Q: What does transition-state theory on optB88-vdW//r²SCAN+rVV10 (no better than guessing on published processes) give for the initial uptake of MoO2Cl2 after the inhibitor butyl(dimethylamino)dimethylsilane (100 Pa; a full layer wherever it stays) on bare Mo(110) versus amorphous SiO2 with 4.1 OH per nm² (precursor at 10 Pa) (remark: r2SCAN+rVV10 missed its lab check on sticking probabilities; first steps on ideal surfaces, not a film's selectivity; one patch of a glass that a learned potential made; the slab has a lower form; this approach missed its lab check on selectivity; uptake on Mo(110) is rough; uptake on SiO2 may be too high)?
A: The decadic logarithm of the uptake rate ratio r(Mo(110))/r(SiO₂) at 250 °C is 7.7 and the decadic logarithm of the uptake rate ratio r(Mo(110))/r(SiO₂) at 400 °C is 7.0.